{"compound": "LaKI₄", "space_group": "P4/mmm, No. 123", "method": "DFT-HSE06", "elastic constant C44 [GPa]": 3.99, "Poisson's ratio (Hill average)": 0.311, "longitudinal speed of sound in a polycrystal [km/s]": 2.610, "transverse speed of sound in a polycrystal [km/s]": 1.368, "elastic Debye temperature [K]": 129.3}
{"compound": "Al₂Co₂AuFeTi₂", "space_group": "P4̄m2, No. 115", "system": "under biaxial strain of +1.5% in the (001) plane", "method": "DFT-PBEsol", "strain normal to the (001) plane [%]": -1.861}